| crystal | space group | theory | formation energy [eV per atom] |
|---|---|---|---|
| Ta2WRu | Fm-3m | HSE06 | -0.41 |
| V2MoCu | Fm-3m | HSE06 | 0.18 |